DFT results

1. Sr$_{3}$MgO [No. 221]: AM05 bulk modulus 37 GPa
2. AlBN$_{2}$ [No. 115], -1% biaxial strain in the (001) plane: r2SCAN lowest optical phonon at the zone centre (negative if imaginary) 242.2 cm⁻¹, mean lattice thermal conductivity at 300 K 146.0 W/(m K), lattice thermal conductivity across the c axis at 300 K 168.8 W/(m K), lattice thermal conductivity along the c axis at 300 K 100.4 W/(m K), mean lattice thermal conductivity at 300 K with a single isotope of each element 150.3 W/(m K)
3. tetragonal WO$_{3}$ [No. 130], -3% uniaxial strain along [110]: DSH theoretical band gap 3.19 eV [experimental value: unstrained WO3 (phase not stated): band gap 2.8 eV (orthorhombic)]
4. ZnF$_{2}$ [No. 136], on the lattice of MgF2: HSE06@PBE theoretical band gap 6.22 eV [experimental value: unstrained ZnF2 (P42/mnm): band gap 7.0 eV]